{"compound": "orthorhombic Pt2LaSi2", "space_group": "Cmme, #67", "system": "Si-site In (5-fold site), 1 out of 12", "method": "GGA-PBEsol", "lattice constant a [Å]": 6.077, "lattice constant b [Å]": 6.170, "lattice constant c [Å]": 9.772, "mean distance from the doped site to its 5 nearest neighbours [Å]": 2.707, "change in volume per atom [%]": 2.387}
{"compound": "monoclinic ordered ScAl0.5In0.5O3", "space_group": "Cm, #8", "method": "GGA-PBEsol", "electron effective mass [m_e]": 0.58}
{"compound": "rhombohedral zinc silicon nitride (ZnSiN2)", "space_group": "R3m, #160", "system": "(11-20)-oriented surface, 4.6 Å slab", "method": "GGA-PBEsol", "electron affinity [eV]": 4.56}
{"compound": "(10-10) trigonal Zr2HfN3 surface", "space_group": "P-3m1, #164", "system": "11.1 Å slab", "method": "DFT-LDA", "work function [eV]": 3.56}
{"compound": "(100) monoclinic Al2Ga2P3Cl3 surface", "space_group": "C2, #5", "system": "10.2 Å slab", "method": "PET-OMat-S (machine-learned potential)", "surface energy [J/m2]": 0.39}
{"compound": "MoWS2Se2", "system": "sheet", "method": "GGA-PBEsol", "remark": "doubtful: the cell and its end members may not have kept one structure", "energy of mixing from WSSe and MoSSe as such sheets [meV/atom]": -1.999}
{"compound": "AgInSe2", "space_group": "P4/nmm", "system": "(100) surface, 5.9 Å film", "method": "r²SCAN", "remark": "doubtful: it includes the strain energy of another functional's geometry", "surface energy [J/m2]": 0.57}
{"compound": "MoTe2", "space_group": "P21/m", "system": "sheet, 3 layers", "method": "PBE+D3(BJ)", "mean distance to the nearest neighbour [Å]": 2.731, "height between the outermost atoms [Å]": 17.46, "mean spacing of the layers [Å]": 6.673}
{"compound": "RbLuOS", "space_group": "R3m", "method": "GGA-PBE", "theoretical band gap [eV]": 2.07}
{"compound": "(10-11) rhombohedral InLuO3 surface", "space_group": "R-3, #148", "system": "9.2 Å slab", "method": "SevenNet-l3i5 (machine-learned potential)", "surface energy [J/m2]": 1.64}
{"compound": "Ti4AlC2As", "space_group": "P-6m2", "system": "neutral Al-on-As antisite, 32-atom cell", "method": "r²SCAN", "density of states within about 0.4 eV of the Fermi level [states/eV per atom]": 0.421}
{"compound": "In2Bi", "space_group": "P63/mmc", "method": "PW91", "volume [Å³/atom]": 30.4}